Calculated properties

| crystal | system | method | remark | log10 uptake rate on W(110) minus log10 uptake rate on Si₃N₄ at 150 °C | log10 uptake rate on W(110) minus log10 uptake rate on Si₃N₄ at 250 °C | log10 uptake rate on W(110) minus log10 uptake rate on Si₃N₄ at 350 °C |
|---|---|---|---|---|---|---|
| bare W(110) versus amorphous Si3N4 with 4.3 NH2 and 4.3 NH per nm² | initial uptake of tetrakis(ethylmethylamido)hafnium after the inhibitor acetic acid (100 Pa; a full layer wherever it stays), precursor at 10 Pa | transition-state theory on optB88-vdW//r2SCAN+rVV10 (no better than guessing on published processes) | r2SCAN+rVV10 missed its lab check on sticking probabilities; first steps on ideal surfaces, not a film's selectivity; one patch of a glass that a learned potential made; the slab has a lower form; this approach missed its lab check on selectivity; uptake on Si3N4 may be too low; uptake on W(110) is rough | -26.1 | -21.3 | -17.9 |